crystal & symmetry & system & theory & result & observed \\
\hline
TiHfCN & P3m1 & - & DFT (PBEsol) & mass density 9.387 g/cc; average nearest-neighbour interatomic distance 2.217 angstrom; lattice constant a 3.044 angstrom; lattice constant c 5.563 angstrom; average of the 6 shortest interatomic distances from the Hf site 2.281 angstrom & - \\
ordered In₀.₅Al₀.₅As₀.₇₅P₀.₂₅ & No. 160 & - & DFT (PBEsol) & mass density 4.519 g/cc; average nearest-neighbour interatomic distance 2.465 angstrom; lattice constant a 4.124 angstrom; lattice constant c 40.37 angstrom; average of the 4 shortest interatomic distances from the P site 2.492 angstrom & - \\
VSn₂ & No. 180 & - & DFT (PBEsol) & mass density 8.376 g/cc; average nearest-neighbour interatomic distance 2.850 angstrom; lattice constant a 5.213 angstrom; lattice constant c 7.288 angstrom; average of the 10 shortest interatomic distances from the Sn site 2.950 angstrom & - \\
SnPb₂Se₂Te & No. 156 & - & rev-vdW-DF2 & mass density 7.476 g/cc; average nearest-neighbour interatomic distance 3.082 angstrom; lattice constant a 4.410 angstrom; lattice constant c 10.80 angstrom; average of the 6 shortest interatomic distances from the Pb site 3.129 angstrom & - \\
NbSnS₃Se & No. 156 & - & PBE+D3(BJ) & mass density 5.047 g/cc; average nearest-neighbour interatomic distance 2.540 angstrom; lattice constant a 3.528 angstrom; lattice constant c 11.81 angstrom; average of the 6 shortest interatomic distances from the Nb site 2.559 angstrom & - \\
ordered Na₀.₅Li₀.₅S & No. 164 & - & DFT (PBEsol) & mass density 2.054 g/cc; average nearest-neighbour interatomic distance 2.447 angstrom; lattice constant a 4.222 angstrom; lattice constant c 19.69 angstrom & - \\
V₂AgO₄ & No. 141 & (110)-layered antiferromagnetic order & DFT (PBE) & mass density 5.541 g/cc; average nearest-neighbour interatomic distance 2.011 angstrom & - \\
FeCoS₂ & No. 44 & - & DFT (PBEsol) & mass density 6.296 g/cc; average nearest-neighbour interatomic distance 2.268 angstrom; lattice constant a 3.292 angstrom; unit-cell parameter b 10.03 angstrom; lattice constant c 5.715 angstrom; average of the 6 shortest interatomic distances from the S site 2.279 angstrom & - \\
α-CsCl & - & under biaxial strain of +1.5% in the (001) plane & DFT (PBEsol) & mass density 4.048 g/cc; average nearest-neighbour interatomic distance 3.553 angstrom; minimum first-shell coordination distance d_min of Cl 3.553 angstrom; longest Cl bond length in the first coordination shell 3.553 angstrom; ε_⊥ (normal to the (001) plane) -0.671 % & unstrained CsCl (Pm-3m): density = 3.988 g/cm³ (single crystal, 298 K) \\
MgCr4O8 & F-43m & -0.5% biaxial strain in the (001) plane & DFT (PBE) & mass density 4.147 g/cc; average nearest-neighbour interatomic distance 1.946 angstrom; minimum first-shell coordination distance d_min of O 1.928 angstrom; longest O bond length in the first coordination shell 2.005 angstrom; ε_⊥ (normal to the (001) plane) 0.546 % & - \\
IrCoNiAl₃ & No. 156 & - & DFT (PBE) & mass density 8.545 g/cc; average nearest-neighbour interatomic distance 2.511 angstrom; lattice constant a 4.150 angstrom; lattice constant c 5.093 angstrom; average of the 8 shortest interatomic distances from the Ir site 2.558 angstrom & - \\
Sr4AsNbO8 & C2/m & - & DFT (PBE) & mass density 5.027 g/cc; average nearest-neighbour interatomic distance 2.159 angstrom; lattice constant a 13.45 angstrom; unit-cell parameter b 4.078 angstrom; lattice constant c 8.189 angstrom; interaxial angle β in the conventional cell 108.0 deg & - \\
SeMoO₆ & No. 123 & - & DFT (PBE) & mass density 4.203 g/cc; average nearest-neighbour interatomic distance 1.876 angstrom; lattice constant a 3.779 angstrom; lattice constant c 7.493 angstrom; average of the 6 shortest interatomic distances from the Se site 1.878 angstrom & - \\
InAu₂Sb₃ & No. 44 & - & r2SCAN meta-GGA & mass density 8.627 g/cc; average nearest-neighbour interatomic distance 2.710 angstrom; lattice constant a 4.306 angstrom; unit-cell parameter b 9.837 angstrom; lattice constant c 7.944 angstrom; average of the 4 shortest interatomic distances from the Au site 2.723 angstrom & - \\
Al2Nb & P6/mmm & - & DFT (PBEsol) & mass density 5.080 g/cc; average nearest-neighbour interatomic distance 2.646 angstrom; lattice constant a 4.449 angstrom; lattice constant c 2.801 angstrom; average of the 14 shortest interatomic distances from the Nb site 2.908 angstrom & - \\
Li₂Mg & No. 227 & - & DFT-LDA & mass density 1.135 g/cc; average nearest-neighbour interatomic distance 2.858 angstrom; lattice constant a 7.645 angstrom; average of the 16 shortest interatomic distances from the Mg site 3.205 angstrom & - \\